DFT results

Q: What does r²SCAN give for BaZr$_{2}$CoNiBiSb$_{2}$ [#156] (temperature: 300)?
A: The lattice thermal conductivity along c at 300 K by the Boltzmann equation in r2SCAN is 3.50 W/(m K).

Q: What does r2SCAN+rVV10 give for monoclinic silver antimony sulfide [#15]?
A: The bulk modulus is 32 GPa.

Task: estimate the HSE06 result for Ba$_{2}$SrWO$_{6}$ [#14] (temperature: 300).
Answer: lattice thermal conductivity in its best direction at 300 K by the Boltzmann equation in HSE06 1.02 W/(m K), mean lattice thermal conductivity with one isotope of each element at 300 K by the Boltzmann equation in HSE06 0.99 W/(m K), share of the heat-carrying phonons' scattering that is by four-phonon collisions at 300 K by the Boltzmann equation in HSE06 22.1 %, free path beyond which half of the heat is carried at 300 K by the Boltzmann equation in HSE06 2.5 nm, lattice thermal conductivity along a at 300 K by the Boltzmann equation in HSE06 1.00 W/(m K) and lattice thermal conductivity along b at 300 K by the Boltzmann equation in HSE06 1.00 W/(m K)

Q: What does r²SCAN give for a CdZnGe$_{2}$AsP$_{3}$(001) slab [#1]?
A: The surface energy is 0.72 J/m².